At the r2SCAN+rVV10 level, the etch step (*Si)SiF3 + HCl(g) → *SiH + SiClF3(g) (HCl breaking the last Si-Si back bond; once the site has reacted with 2 F2) on Si(111), with one F on each top Si atom (1.15 nm² cell) (remark: an adsorbed atom starts beneath the surface) shows a zero-point energy correction to the adsorption energy prior to reaction of 0.03 eV.
At the rev-vdW-DF2 level, the band of the bend of OH bonded to Si (mixed with the motion of the slab's own bonds; Si-O stretch of OH bonded to Si; 2 modes per cell) at the reacting site before the step O-H* + Ru(EtCp)(dmpd) → O-Ru(EtCp)* + Hdmpd (dmpd = 2,4-dimethylpentadienyl) on low-cristobalite SiO₂(101) (single-silanol coverage: 4.9 nm⁻²) (1.6 nm² cell) (remark: not checked against measurements) shows an integrated IR absorption intensity per cell, polarised along the surface normal of 11 km/mol.
According to optB88-vdW//rev-vdW-DF2, the reaction RhCp(CO)2(g) + 5 HCOOH(g) → Rh(s) + 12 CO(g) + 15/2 H2(g) (remark: this method missed its lab check, putting depositions too far uphill) has a reaction energy (electronic) of 12.08 eV, a Gibbs reaction energy at 200 °C, all gases at 1 bar each of 1.05 eV, a Gibbs reaction energy at 300 °C, all gases at 1 bar each of -0.81 eV and a Gibbs reaction energy at 400 °C, all gases at 1 bar each of -2.68 eV.
According to PBE0-D3(BJ)//ωB97X-D3(BJ), the reaction HfH₂Cl₂(g) + e⁻ → HfHCl₂⁻(g) + H(g) (remark: not checked against measurements) has a thermochemical threshold at 0 K of 2.16 eV.
At the r2SCAN level, an In atom (bonded to 5 O; 3.28 Å from the defect) at an O vacancy holding two H (charge +2; as one H on metal and a hydroxyl; the missing O was bonded to 2 In and 1 Ga; nearest metals Ga at 1.7 Å, In at 2.0 Å, In at 2.3 Å, In at 3.6 Å and Zn at 4.6 Å) in low-density a-InGaZnO₄ model with ρ = 4.75 g·cm⁻³ (remark: not checked against measurements; a learned potential made the glass; without the cell's charged background, about 0.2 eV higher per unit of positive charge; with the core hole its sign may differ) shows an initial-state chemical shift of the In 1s binding energy from its mean in the defect-free film of 0.07 eV and an initial-state ΔBE(In 1s) vs. the same atom without the defect of 0.27 eV.
At the HSE06 on r2SCAN geometries level, an O atom (bonded to 4 In; 3.37 Å from the defect) at an O vacancy holding two H (charge +2; as one H on metal and a hydroxyl; the missing O was bonded to 3 In; nearest metals In at 2.1 Å, In at 2.1 Å, In at 2.3 Å, In at 3.4 Å and In at 3.6 Å) in a-InZnO (In:Zn = 5:1) (remark: such values missed their lab check; a learned potential made the glass; includes a lasting rearrangement of the glass) shows a ¹⁷O NMR quadrupolar coupling parameter C_Q of -3.13 MHz.
At the RPBE on r2SCAN+rVV10 geometries level, one In atom on free-standing graphene with a divacancy (remark: the same calculation in r2SCAN+rVV10 missed its lab check) shows a maximum binding energy over all sites, relative to the free atom (positive = bound) of 0.71 eV, an E_TS − E_free atom for penetration through the sheet of -0.18 eV, a most favourable site energy, adatom on the perfect sheet taken as zero of -0.35 eV and a saddle-point energy for permeation through the sheet, relative to an adatom on the pristine sheet of 0.19 eV.
At the scalar-relativistic MP2 level, an isolated system of one neutral oxygen atom and one neutral chromium atom (lowest electronic state found, relative to the separate atoms) (remark: not checked against measurements) shows a V(r = 0.9 Å) of 34.57 eV, a V(r = 1 Å) of 18.42 eV, a V(r = 1.1 Å) of 8.310 eV, a V(r = 1.2 Å) of 1.970 eV, a V(r = 1.3 Å) of -1.403 eV and a V(r = 1.4 Å) of -3.233 eV.